Simulation summary

Formula; System; Theory; Remark; Vacuum-level shift on going from the negatively to the positively polarised face [eV]
substrate-free HfO2 film with a thickness of 8 cation layers, cut parallel to the (011) plane of the polar Pca21 crystal; polar along c, added OH⁻/H⁺ ion pairs at 2 per 37 Å² cell, anion on the positive face and cation on the negative; LDA on r2SCAN+rVV10 geometries; "not checked against measurements; it may have no barrier to the lower form; sensitive to the arrangement of H; only metastable"; 0.67
substrate-free ZrO2 film with a thickness of 8 cation layers, cut parallel to the (011) plane of the polar Pca21 crystal; polar along c, each face carrying 3 H2O per 38 Å² surface cell; PBEsol on r2SCAN+rVV10 geometries; "not checked against measurements; sensitive to the arrangement of H"; -1.85
substrate-free Hf0.5Zr0.5O2 film with a thickness of 12 cation layers, cut parallel to the (101) plane of the polar Pca21 crystal; polarization along the c axis, alternating Hf/Zr layers, per 37 Å² surface cell: 3 adsorbed H2O per side, 1 H⁺ moved from the positive to the negative side; r2SCAN on r2SCAN+rVV10 geometries; "not checked against measurements; some molecules are loosely bound and turn easily; sensitive to the arrangement of H"; -0.17